Computed values

formula, system, functional, remark, "E_f(vacancy) (vs. N₂ at 0 K, uncorrected) [eV]", electron donation from the defect to the bottom electrode (BE) atoms by Bader partitioning, Bader electron transfer ΔN (defect → top-electrode atoms)
a shorted capacitor of wurtzite Al0.67Sc0.33N (0001) between Ir(111) electrodes, "8 cation planes thick, ordered alloy with zigzag chains of the rarer cation, fcc Ir strained to fit the film, abrupt single-domain model, polarized from bottom to top, with one N vacancy in the outermost layer at the bottom interface, one per 55 Å², neutral cell", r2SCAN+rVV10, not checked against measurements, 1.76, 1.51, -0.01